Computed values

- Cu$_2$Ti in I4/mmm, #139: r²SCAN states at the Fermi level per eV per atom of its element (Ti 3d) 0.67, states at the Fermi level per eV per atom of its element (Cu 3d) 0.047
- GdPoI in Pmmn: r2SCAN+rVV10 field gradient Vzz (I) -14.1 ×10²¹ V/m², field gradient's asymmetry (I) 0.20, quadrupole coupling size (I) 235 MHz, highest NQR line (I) 70.0 MHz
- MnCuTl$_2$S$_4$ in Fddd, #70: r²SCAN mean Bader charge (Tl) 0.67 e, mean Bader charge (Cu) 0.58 e, mean Bader charge (Mn) 1.14 e, mean Bader charge (S) -0.76 e
- CoMoO3(SeO3)·H2O in P-1: r2SCAN+U shifted to the HSE06 gap refractive index at 589 nm (at 45° from a) 2.01, refractive index at 589 nm (at 51° from c) 2.18, refractive index at 589 nm (at 40° from b) 2.27
- EuBi2O4Cl in P4/mmm: r2SCAN shifted to the HSE06 gap theoretical onset above band gap 0.91 eV, onset of direct absorption at 10 per μm 3.51 eV, direct absorption at 589 nm 0.00 per μm, efficiency of an ideal solar cell 0.5 μm thick by direct absorption 4.6 %
- SnLa$_3$S$_2$ in Immm, #71: r2SCAN+rVV10 mean interband ε2 from 800 to 2500 nm 9.7
- Hf3Mn2Pd in P4/mmm: r²SCAN nearest neighbours (Hf–Mn) 2.67 Å, nearest neighbours (Hf–Pd) 2.86 Å
- PtCo$_5$ in P$\bar{6}$2m, #189: r²SCAN sizes of spin moments (with spin-orbit coupling, Co) 1.95 μB, sizes of spin moments (with spin-orbit coupling, Pt) 0.38 μB, net spin moment (with spin-orbit coupling) 9.40 μB per formula unit